{"formula": "Nd3As4Se3", "sg": "Pm, No. 6", "xc": "r2SCAN+rVV10", "formation energy [eV/atom]": -1.47}
{"formula": "ZnBe4Te5", "sg": "I-4, No. 82", "xc": "r2SCAN+rVV10", "formation energy [eV/atom]": -0.47}